| Formula | Symmetry | Case | Method | Remark | Result |
|---|---|---|---|---|---|
| CoCuSr2N2 | P42/mnm | (111) surface plane | DFT (r2SCAN) | - | γ_surf 1.1 J m-2 |
| ordered Mg0.75Zn0.25Te | P-43m | - | MPB, on r2SCAN with the gap of HSE06 | - | smallest centre-to-centre separation of a waveguide pair at λ = 1550 nm 1778 nm |
| Cu2YSi2 | I4/mmm | - | r2SCAN+rVV10 | - | ρ 5.85 g/cm^3; energy above the lowest-energy combination of other phases -103 meV atom⁻¹; energy of cohesion 5.09 eV/atom; DOS(EF) 0.23 per eV per atom |
| ScGdS3 | Pnma | - | DFT (r2SCAN) | the magnetic order is undecided | maximum magnetic moment on an individual atom 6.97 Bohr magnetons; spontaneous magnetization 0.00 T; energetic preference for ferromagnetism over the lowest-lying alternative ordering 0.0 meV per magnetic atom |
| HfSe5 | Cmcm | - | r2SCAN+rVV10 | without spin-orbit coupling | calculated E_gap 0.0 eV |
| BeCdSn2P4 | I-4 | - | r2SCAN+rVV10 | - | volume 22 Å3/atom |
| pyrochlore In2Mn2O7 | - | - | Boltzmann equation in r2SCAN | - | wave-like tunneling fraction of the lattice thermal conductivity at 300 K from the Boltzmann transport equation with r2SCAN 27.00 %; mean relative phonon linewidth at 300 K (r2SCAN) 4.8 % |
| alpha-MnMoO4-type chromium vanadate | - | - | r2SCAN+U | - | ρ 3.93 g/cm^3; energy above the lowest-energy combination of other phases 12 meV atom⁻¹ |